Calculated properties

[DFT (PBEsol)] magnesium cadmium selenide (Mg₂Cd₃Se₅) (R3̄m) (remark: without LO-TO splitting): maximum zone-center phonon frequency (no LO-TO splitting) = 293 1/cm
[PET-OMat-S+D3(BJ) (machine-learned potential)] strontium aluminum selenide (SrAl₂Se₄) (I422): second-order elastic constant C44 = 24.81 GPa, Poisson's ratio from the Hill-averaged bulk and shear moduli = 0.233, aggregate compressional wave velocity VP = 3.929 km s⁻¹, polycrystalline shear wave velocity = 2.317 km s⁻¹, ΘD (elastic) = 258.0 K